Simulation summary

According to HSE, germanium replacing silicon in orthorhombic Ba2SiO4 (1 in 4) has a computed largest eigenvalue gap in the neighborhood of the Fermi level of 6.211 eV and a computed occupied-unoccupied gap of 6.211 eV. At the HSE level, the (1 1 0) facet of TiIrZn2 in #216 (8.6 Å film) shows a computed energy band gap of 0.0 eV. According to OFR2, the (1 0 0) facet of LaRhNiSnAs in #129 (4.3 Å film) has a DOS near E_F (about ±0.2 eV) of 0.704 states/eV per atom. At the r²SCAN level, Sr3SeTeS in #12 shows a computed energy band gap of 2.4 eV. At the SOGGA11 level, platinum replacing nickel (site 2 of 3) in Ba6Ni5O15 in #155 (1 in 5) shows a total spin moment m_s of the cell of 2 μB and a largest local spin magnetic moment μ_spin of 1.495 μB. According to HSE, a neutral hafnium-on-antimony antisite defect in Hf5CuSb3 in #193 (36-atom cell) has a DOS near E_F (about ±0.4 eV) of 0.481 states/eV per atom. At the GGA-PBEsol level, In4AlGaAs4Sb2 in #12 shows a ΔH_f of -0.1 eV atom⁻¹. At the vdW-DF3-opt1 level, NbW3S7Se in #8 shows a DOS near E_F (about ±0.4 eV) of 0.288 states/eV per atom. At the r2SCAN+rVV10 level, the (0 1 0) facet of Pb3SnS4 in #11 (10.3 Å film) shows an electron affinity (EA) of 3.7 eV. At the vdW-DF3-opt2 level, boron replacing carbon (site 7 of 8) in HfTiC2 in #160 (12.5% B) shows a DOS near E_F (about ±0.4 eV) of 0.178 states/eV per atom. According to r²SCAN, InAlPSb in #156 has an a of 4.262 angstrom, a cell parameter along the c axis of 6.993 angstrom, a ρ of 4.446 g/cc, a mean nearest-neighbour (NN) spacing of 2.496 angstrom and a minimum interatomic distance of 2.373 angstrom. According to GGA-PBEsol, Ba3CaZn2N2Sb2 in #6 (remark: doubtful: the gap is so narrow that the bands may be inverted) has a m_e* of 0.83 m_0. According to LDA, the (1 0 0) facet of CaCoSi in #129 (5.8 Å film) (remark: doubtful: it includes the strain energy of another functional's geometry) has a surface formation energy of 1.4 J/m^2. According to r²SCAN, the (1 1 0) facet of CdPo in #216 (14.2 Å film) has a mean nearest-neighbour (NN) spacing of 2.885 angstrom, a slab thickness d between the centres of the outermost atoms of 12.44 angstrom and a minimum interatomic distance of 2.868 angstrom. At the PET-OMAD-S (machine-learned potential) level, CuAg3Ge2S6 in #1 shows a transverse sound velocity v_t of the polycrystalline aggregate of 1.869 km/s and a Debye characteristic temperature from elastic data of 229.2 K. At the GGA-PBEsol level, the (1 0 0) facet of ZrCoBC in #129 (8.4 Å film) shows a DOS near E_F (about ±0.2 eV) of 0.526 states/eV per atom. According to MS0, the (1 1 0) facet of Pd2NiTe4 in #12 (7.6 Å film) (remark: doubtful: it includes the strain energy of another functional's geometry) has a surface formation energy of 0.4 J/m^2. At the HSE12s level, HfNiP in #62 shows a DOS near E_F (about ±0.4 eV) of 0.350 states/eV per atom. According to HSE, the (110) surface of CdSnO2 in P21/m (8.3 Å film) has a valence band maximum below the vacuum level of 5.2 eV. At the SevenNet-0 (machine-learned potential) level, tellurium replacing iodine (site 2 of 2) in a sheet of Bi2SSeI2 (1 in 12) shows a substitution energy E_sub of 0.8 eV. At the GGA-PBEsol level, the (1 0 0) facet of RhPt5 in #65 (3.9 Å film) shows a surface formation energy of 2.3 J/m^2. At the SevenNet-l3i5 (machine-learned potential) level, a neutral gold self-interstitial in NaAuPbSe2 in #2 (30-atom cell, from the pure elements) shows an E_form of 0.7 eV. At the LDA level, Cl substituting for Se in Nb5Se4 in I4/m (1 in 12) shows a DOS near E_F (about ±0.4 eV) of 0.567 states/eV per atom. According to optB88-vdW, the (1 1 0) facet of La2InGa in #123 (5.4 Å film) (remark: doubtful) has a DOS near E_F (about ±0.2 eV) of 0.824 states/eV per atom. According to GGA-PBEsol, Fe5Co2Ni in #139 has a DOS near E_F (about ±0.4 eV) of 0.890 states/eV per atom, a spin polarisation near the Fermi level of -53.09 % and a largest local spin magnetic moment μ_spin of 2.697 μB. At the N12 level, the (001) surface of Pd2InSb in P21/c (15.4 Å film) (remark: doubtful: it includes the strain energy of another functional's geometry) shows a surface formation energy of 1.2 J/m^2. At the MACE-MPA-0 (machine-learned potential) level, Ti2Ru6C in #225 shows a ΔH_f of -0.3 eV atom⁻¹. At the LDA level, a neutral As vacancy (6-fold site) in ScRh6As4 in P-6m2 (33-atom cell) (remark: doubtful: the average over energy may be far from the value at the Fermi level itself, and can even change the other way) shows a DOS near E_F (about ±0.4 eV) of 0.521 states/eV per atom. At the GGA-PBEsol level, a neutral palladium vacancy (next to 3 Al, 1 In and 9 Pd) in Pd8InAl2 in #2 (33-atom cell) shows a DOS near E_F (about ±0.4 eV) of 0.412 states/eV per atom. According to r²SCAN, a 2D form of InGaSe3 in #12 (1 layer) has a computed energy band gap of 1.7 eV. At the r²SCAN level, the (10-10) facet of IrCo2NiGa4 in #166 (4.7 Å film) shows a work function Φ of 4.5 eV. According to HISS, ruthenium replacing rhodium in V5RhSi2 in #115 (1 in 4) has a DOS near E_F (about ±0.4 eV) of 0.426 states/eV per atom.